First-principles data

Within transition-state theory on r²SCAN+rVV10, Pt/Pt(2 ML)/Ru(0001) (single adatom, pseudomorphic film) (remark: not checked against measurements; the added element's arrangement is assumed) is found to have a rate per path of hopping in the easiest direction (25 °C) of 5.3e+07 s⁻¹, a rate per path of hopping in the easiest direction (100 °C) of 4.3e+08 s⁻¹, a rate per path of hopping in the easiest direction (250 °C) of 4.8e+09 s⁻¹ and a rate per path of hopping in the easiest direction (400 °C) of 1.8e+10 s⁻¹. Within transition-state theory on PBEsol, an isolated Rh adatom on Rh(111) biaxially compressed by 3% (remark: not checked against measurements; only a scale, as the barrier is under 3 kT) is found to have a rate per path of hopping in the easiest direction (400 °C) of 1.3e+11 s⁻¹. Within transition-state theory on rev-vdW-DF2 with r²SCAN+rVV10's prefactor, a single gold adatom on a bare AlN(10-10) surface (remark: the same calculation in r2SCAN+rVV10 missed its lab check on barriers) is found to have a rate per path of hopping in the easiest direction (25 °C) of 2.3e+06 s⁻¹, a rate per path of hopping in the easiest direction (100 °C) of 4.1e+07 s⁻¹, a rate per path of hopping in the easiest direction (250 °C) of 1.1e+09 s⁻¹ and a rate per path of hopping in the easiest direction (400 °C) of 6.7e+09 s⁻¹. a single ruthenium adatom on Cu(111) whose surface layer is a quarter Pt was studied in transition-state theory on r²SCAN+rVV10 (remark: not checked against measurements; the added element's arrangement is assumed), where its rate per path of hopping in the easiest direction (25 °C) equals 1e+10 s⁻¹, its rate per path of hopping in the easiest direction (100 °C) equals 2.9e+10 s⁻¹ and its rate per path of hopping in the easiest direction (250 °C) equals 9.9e+10 s⁻¹. a single C adatom on Mo(110) was studied in transition-state theory on r²SCAN+rVV10 (remark: this method missed its lab check on barriers), where its rate per path of hopping in the easiest direction (25 °C) equals 2.3e-06 s⁻¹, its rate per path of hopping in the easiest direction (100 °C) equals 0.012 s⁻¹, its rate per path of hopping in the easiest direction (250 °C) equals 220 s⁻¹ and its rate per path of hopping in the easiest direction (400 °C) equals 50000 s⁻¹. Within transition-state theory on RPBE with r²SCAN+rVV10's prefactor, a single copper adatom on Ta(110) whose surface layer is a quarter Ge (remark: not checked against measurements; the clean slab's structure differs between functionals; the added element's arrangement is assumed) is found to have a rate per path of hopping in the easiest direction (25 °C) of 1.1e+07 s⁻¹, a rate per path of hopping in the easiest direction (100 °C) of 1.4e+08 s⁻¹, a rate per path of hopping in the easiest direction (250 °C) of 2.6e+09 s⁻¹ and a rate per path of hopping in the easiest direction (400 °C) of 1.3e+10 s⁻¹. Within transition-state theory on RPBE with r²SCAN+rVV10's prefactor, an isolated Pt adatom on Pt(111) biaxially compressed by 1.5% (remark: not checked against measurements) is found to have a rate per path of hopping in the easiest direction (25 °C) of 2.4e+07 s⁻¹, a rate per path of hopping in the easiest direction (100 °C) of 2.4e+08 s⁻¹, a rate per path of hopping in the easiest direction (250 °C) of 3.2e+09 s⁻¹ and a rate per path of hopping in the easiest direction (400 °C) of 1.4e+10 s⁻¹. an isolated Al atom on TiN(111) capped with a complete layer of O on the lattice sites of the next N layer was studied in transition-state theory on rev-vdW-DF2 with r²SCAN+rVV10's prefactor (remark: the same calculation in r2SCAN+rVV10 missed its lab check on barriers; an idealized termination), where its rate per path of hopping in the easiest direction (25 °C) equals 4.8e+06 s⁻¹, its rate per path of hopping in the easiest direction (100 °C) equals 1e+08 s⁻¹, its rate per path of hopping in the easiest direction (250 °C) equals 3.5e+09 s⁻¹ and its rate per path of hopping in the easiest direction (400 °C) equals 2.5e+10 s⁻¹. Within transition-state theory on r²SCAN+rVV10 with RPBE's prefactor, a single Cu adatom on Co(0001) with Al in a quarter of its top layer (remark: not checked against measurements; the added element's arrangement is assumed) is found to have a rate per path of hopping in the easiest direction (25 °C) of 150000 s⁻¹, a rate per path of hopping in the easiest direction (100 °C) of 4e+06 s⁻¹, a rate per path of hopping in the easiest direction (250 °C) of 1.6e+08 s⁻¹ and a rate per path of hopping in the easiest direction (400 °C) of 1.3e+09 s⁻¹. Within transition-state theory on PBEsol, a single Mo atom adsorbed on W(211) (remark: the same calculation in r2SCAN+rVV10 missed its lab check on barriers) is found to have a rate per path of hopping in the easiest direction (25 °C) of 0.36 s⁻¹, a rate per path of hopping in the easiest direction (100 °C) of 140 s⁻¹, a rate per path of hopping in the easiest direction (250 °C) of 130000 s⁻¹ and a rate per path of hopping in the easiest direction (400 °C) of 5.5e+06 s⁻¹. a single Ir adatom on Ir(111) with Ta in a quarter of its top layer was studied in transition-state theory on RPBE with r²SCAN+rVV10's prefactor (remark: not checked against measurements; the added element's arrangement is assumed), where its rate per path of hopping in the easiest direction (25 °C) equals 47 s⁻¹, its rate per path of hopping in the easiest direction (100 °C) equals 6800 s⁻¹, its rate per path of hopping in the easiest direction (250 °C) equals 2e+06 s⁻¹ and its rate per path of hopping in the easiest direction (400 °C) equals 4.6e+07 s⁻¹. Within transition-state theory on rev-vdW-DF2, a single Au adatom on θ-TaN(0001), with a full layer of NH in the places of the next N (remark: the same calculation in r2SCAN+rVV10 missed its lab check on barriers; an idealized termination; only a scale, as the barrier is under 3 kT) is found to have a rate per path of hopping in the easiest direction (25 °C) of 2.8e+11 s⁻¹, a rate per path of hopping in the easiest direction (100 °C) of 3.2e+11 s⁻¹, a rate per path of hopping in the easiest direction (250 °C) of 3.6e+11 s⁻¹ and a rate per path of hopping in the easiest direction (400 °C) of 3.9e+11 s⁻¹.